First-principles data

Formula; Case; Method; Remark; Result
pristine AlN (10-10) facet; "surface Al atom (bonded to 3 N, and to N of the adsorbate; 0.1 Å above the adsorbate-free surface's top heavy atom) beside reacted HfCp(NMe2)3 (split into C9H17HfN2 (on Al and N) and C2H6N (on Al)), coverage 0.59 per nm²"; PBEsol ΔSCF on r²SCAN+rVV10 geometries; "its lab check passed, but had no case like this; its calibration, in a metal, may not carry over; other products may be lower"; Al 2p3/2 binding energy (referenced to the vacuum level of the adsorbate-free surface, calibrated to one measured line) 77.21 eV
adsorbate-free Al (111) facet; "surface Al atom (bonded to 9 Al, and to Si of the adsorbate; 0.1 Å above the adsorbate-free surface's top heavy atom; one of 2 alike) beside the adsorbed product of the step SiH3* → SiH2* + H* (earlier: SiH4 dissociates at its bond to H), coverage 0.91 per nm²"; r²SCAN ΔSCF on r²SCAN+rVV10 geometries; "its lab check passed, but had no case like this; the product may have lower forms"; "BE(Al 2p3/2) relative to the Fermi edge with single-line experimental calibration 72.53 eV; Al 2p3/2 BE shift from the substrate signal -0.12 eV; initial-state Al 2p3/2 chemical shift referenced to the substrate signal -0.15 eV; ΔBE_final(Al 2p3/2) vs. substrate peak 0.03 eV"